Computed values

Formula & Case & Theory & Remark & Zinc-67 quadrupolar coupling C_Q [MHz] \\
\hline
amorphous InGaZnO4 of low density (4.75 g/cm³) & Zn atom (bonded to 4 O; 3.49 Å from the defect) at an O vacancy holding two H (charge +2; as one H on metal and a hydroxyl; the missing O was bonded to 2 In, 1 Ga and 1 Zn; nearest metals Ga at 1.9 Å, In at 2.2 Å, In at 2.6 Å, Zn at 2.6 Å and Zn at 3.5 Å) & LAK on r2SCAN geometries & such values missed their lab check; a learned potential made the glass; the sign means little, as η is near 1 & -18.2 \\